{"compound": "monoclinic ZrO2", "space_group": "P21/c", "system": "F on O's site next to Ti on Zr's site, charge 0, spin 1/2, on the O site with 3 Zr at a mean 2.09 Å, about C1 symmetry, nucleus: Zr with 7 O at 2.06 to 2.29 Å, 3.38 Å from the atom with the most spin", "method": "DD-PBE0 on HSE06 geometries", "remark": "hardly checked against measurements for such a metal; the isotropic part is numerically unsure by about 3 MHz; the isotropic part lacks core polarization", "isotropic ⁹¹Zr HFCC [MHz]": -4.70}